Computed values

DFT (PBE) run on LaTaO4 (P-4m2, tetragonal), on the lattice of LuTaO4 (remark: doubtful) finished: average electron effective mass = 0.76 m_e
DFT (PBEsol) run on ScInN2 (P3m1) finished: average electron effective mass = 0.19 m_e
DFT (PBEsol) run on SrPbHfTiO6 (Pmm2, orthorhombic), -1.2% uniaxial strain along [100] (remark: doubtful) finished: average electron effective mass = 0.86 m_e
DFT (PBEsol) run on HfTiZr2O8 (P-42m), +3% uniaxial strain along [001] finished: average electron effective mass = 2.41 m_e